{"formula": "free pair of neutral gallium and bismuth atoms", "case": "lowest electronic state found", "xc": "scalar-relativistic r2SCAN", "energy of the next electron configuration found above the lowest (1.8 Å apart) [eV]": 0.95, "energy of the next electron configuration found above the lowest (2 Å apart) [eV]": 0.19, "energy of the next electron configuration found above the lowest (2.2 Å apart) [eV]": 0.39, "energy of the next electron configuration found above the lowest (2.4 Å apart) [eV]": 0.43}
{"formula": "free pair of neutral fluorine and germanium atoms", "case": "lowest electronic state found", "xc": "scalar-relativistic r2SCAN", "energy of the next electron configuration found above the lowest (0.15 Å apart) [eV]": 0.19, "energy of the next electron configuration found above the lowest (0.2 Å apart) [eV]": 0.21, "energy of the next electron configuration found above the lowest (0.25 Å apart) [eV]": 0.30, "energy of the next electron configuration found above the lowest (0.3 Å apart) [eV]": 0.56, "energy of the next electron configuration found above the lowest (0.35 Å apart) [eV]": 0.68, "energy of the next electron configuration found above the lowest (0.45 Å apart) [eV]": 0.22}
{"formula": "an isolated pair of neutral Mg and Ca atoms", "case": "lowest electronic state found", "xc": "scalar-relativistic r2SCAN", "energy of the next electron configuration found above the lowest (0.8 Å apart) [eV]": 0.70, "energy of the next electron configuration found above the lowest (0.9 Å apart) [eV]": 0.64, "energy of the next electron configuration found above the lowest (1 Å apart) [eV]": 0.12, "energy of the next electron configuration found above the lowest (1.1 Å apart) [eV]": 0.04, "energy of the next electron configuration found above the lowest (1.2 Å apart) [eV]": 0.36, "energy of the next electron configuration found above the lowest (1.3 Å apart) [eV]": 0.71}
{"formula": "free pair of neutral aluminum and gold atoms", "case": "lowest electronic state found", "xc": "scalar-relativistic r2SCAN", "energy of the next electron configuration found above the lowest (0.3 Å apart) [eV]": 0.32, "energy of the next electron configuration found above the lowest (0.35 Å apart) [eV]": 0.50, "energy of the next electron configuration found above the lowest (0.5 Å apart) [eV]": 0.52, "energy of the next electron configuration found above the lowest (0.6 Å apart) [eV]": 0.15, "energy of the next electron configuration found above the lowest (0.7 Å apart) [eV]": 0.36, "energy of the next electron configuration found above the lowest (0.8 Å apart) [eV]": 0.34}